When F6 Na2 Ti1 [P-62m] (at the lattice parameters of Na2ZrF6) is calculated with r2SCAN, the mean distance to the nearest neighbour is 2.091 Å and the mean distance from the Ti site to its 9 nearest neighbours is 2.104 Å.
When In2 Na2 Se3 Te1 [C2] (at the lattice parameters of Ag2In2TeSe3) is calculated with r2SCAN, the mean distance to the nearest neighbour is 2.629 Å and the mean distance from the Na site to its 4 nearest neighbours is 2.791 Å.
When Ag4 Te4 Ti1 [I-42m] is calculated with PBEsol, the hole mass (harmonic mean over directions) is 0.702 m_e, the shear modulus (Hill average) is 15.19 GPa, the Young's modulus (Hill average) is 41.22 GPa, the elastic constant C11 is 64.37 GPa and the elastic constant C12 is 37.83 GPa.
When Cs1 F6 Fr2 Sc1 [I4/m] is calculated with PBEsol, the computed band gap is 6.02 eV.